First-principles data

| Compound | System | Theory | Remark | Result |
|---|---|---|---|---|
| free-standing (010) slab of polar orthorhombic (Pca21) Hf$_{0.5}$Zr$_{0.5}$O$_{2}$ with 4 cation layers | polar axis c, Hf and Zr in alternate planes, in-plane lattice relaxed, with areas as cut, bare | r²SCAN+rVV10 | the same calculation in HSE06 missed its lab check; the k-mesh can miss a band edge | IE from the bulk valence band edge (two-face mean) 7.87 eV |
| free-standing (010) slab of antipolar orthorhombic (Pbca) HfO$_{2}$ with 6 cation layers | indices for (a, b, c) = (10.0, 5.2, 5.0) Å, 2 H$_{2}$O(ads) per 50 Å² on each side | r²SCAN+rVV10 | not checked against measurements; sensitive to the arrangement of H; the k-mesh can miss a band edge | two-surface average ionization energy (IE) 7.08 eV; EA (average of both surfaces) 2.28 eV; computed bandgap (counting any surface states) 4.8 eV |
| free-standing (011) slab of polar orthorhombic (Pca21) ZrO$_{2}$ with 8 cation layers | polar axis along c, under -1.5% biaxial strain, clean surfaces labeled by the as-cut polarization | HSE06 on r²SCAN+rVV10 geometries | not checked against measurements; the film left that phase as it relaxed, and what it became depends on the search; the k-mesh can miss a band edge | ionisation energy of the positively polarised face 6.78 eV; E$_{vac}$ − E$_{VBM}$ at the negative polar surface 6.78 eV; χ (P⁺ surface) 1.67 eV; electron affinity χ of the negatively poled surface 1.66 eV; computed bandgap (counting any surface states) 5.1 eV |